{"compound": "monoclinic Cd₃PbSe₂Te₂", "space_group": "Cm, no. 8", "method": "DFT-PBEsol", "crystal density [g cm⁻³]": 7.659, "mean NN distance [angstrom]": 2.901, "cell length a [angstrom]": 13.87, "lattice constant b [angstrom]": 4.195, "c lattice constant [angstrom]": 7.253, "lattice angle β of the conventional cell [deg]": 100.1}